Calculated properties

Q: What does DFT-PBE give for the (010) surface of InAlN2 (space group Pmn21) (17.7 Å film)?
A: The average nearest-neighbour interatomic distance is 1.962 Å, the height difference between the highest and lowest nuclei in the film is 16.53 Å and the shortest interatomic distance is 1.878 Å.

Task: estimate the DFT-PBE result for the NiAs-type MnSb (10-10) surface (10.6 Å thick).
Answer: average nearest-neighbour interatomic distance 2.718 Å, height difference between the highest and lowest nuclei in the film 9.440 Å and shortest interatomic distance 2.698 Å

Q: What does DFT-PBEsol give for the CNNb2 (110) surface (space group P4/mmm) (6.6 Å thick)?
A: The average nearest-neighbour interatomic distance is 2.134 Å, the height difference between the highest and lowest nuclei in the film is 4.710 Å and the shortest interatomic distance is 2.041 Å.

Q: What does DFT-PBEsol give for a (111)-cut slab of Ta (about 13 Å thick, with titanium in place of the outermost tantalum)?
A: The average nearest-neighbour interatomic distance is 2.720 Å, the distance between the outermost atomic planes is 11.88 Å and the substituent–host NN distance in the slab is 2.623 Å.

Q: What does DFT-PBEsol give for the ordered Sc0.5Ga0.5N (100) surface (space group Pmn21) (5.0 Å thick)?
A: The average nearest-neighbour interatomic distance is 1.924 Å, the height difference between the highest and lowest nuclei in the film is 3.467 Å and the shortest interatomic distance is 1.855 Å.

Task: estimate the DFT-PBEsol result for the AlN2Ti (11-20) surface (space group P3m1) (7.9 Å thick).
Answer: average nearest-neighbour interatomic distance 1.872 Å, height difference between the highest and lowest nuclei in the film 6.457 Å and shortest interatomic distance 1.807 Å

Q: What does DFT (LDA) give for the ordered Sn0.5Ge0.5 (11-20) surface (space group P63/mmc) (9.7 Å thick)?
A: The average nearest-neighbour interatomic distance is 2.788 Å, the height difference between the highest and lowest nuclei in the film is 7.740 Å and the shortest interatomic distance is 2.744 Å.

Q: What does DFT-PBE give for the CHf3N2 (100) surface (space group C2/m) (4.9 Å thick)?
A: The average nearest-neighbour interatomic distance is 2.230 Å, the height difference between the highest and lowest nuclei in the film is 3.203 Å and the shortest interatomic distance is 2.219 Å.

Task: estimate the DFT-PBEsol result for the (010) surface of GaAlS3 (space group Cm) (3.6 Å film).
Answer: average nearest-neighbour interatomic distance 2.226 Å, height difference between the highest and lowest nuclei in the film 3.366 Å and shortest interatomic distance 2.186 Å

Q: What does DFT-PBEsol give for the (10-10) surface of RuNi2Si6 (space group P-3m1) (6.7 Å film)?
A: The average nearest-neighbour interatomic distance is 2.304 Å, the height difference between the highest and lowest nuclei in the film is 5.306 Å and the shortest interatomic distance is 2.222 Å.

Q: What does DFT-PBEsol give for the (001) surface of B20 CoSi (space group P213) (6.6 Å film)?
A: The average nearest-neighbour interatomic distance is 2.280 Å, the height difference between the highest and lowest nuclei in the film is 5.060 Å and the shortest interatomic distance is 2.261 Å.

Task: estimate the DFT-PBEsol result for the AgTi3 (111) surface (space group Pm-3m) (9.3 Å thick).
Answer: average nearest-neighbour interatomic distance 2.792 Å, height difference between the highest and lowest nuclei in the film 7.008 Å and shortest interatomic distance 2.779 Å

Task: estimate the DFT (LDA) result for the CoNi2Si6 (100) surface (space group Immm) (7.5 Å thick).
Answer: average nearest-neighbour interatomic distance 2.290 Å, height difference between the highest and lowest nuclei in the film 5.707 Å and shortest interatomic distance 2.242 Å

Q: What does rev-vdW-DF2 give for a free-standing 2D crystal of AsB (space group P-6m2) (3-layer-thick film)?
A: The average nearest-neighbour interatomic distance is 1.946 Å, the distance between the outermost atomic planes is 7.538 Å and the average spacing between neighboring layers is 3.757 Å.

Q: What does DFT-PBE give for the BiIn (100) surface (space group P4/nmm) (12.4 Å thick)?
A: The average nearest-neighbour interatomic distance is 3.225 Å, the height difference between the highest and lowest nuclei in the film is 9.939 Å and the shortest interatomic distance is 3.173 Å.

Task: estimate the DFT-PBEsol result for the (110) surface of zinc-blende ZnS (space group F-43m) (11.4 Å film).
Answer: average nearest-neighbour interatomic distance 2.279 Å, height difference between the highest and lowest nuclei in the film 9.778 Å and shortest interatomic distance 2.246 Å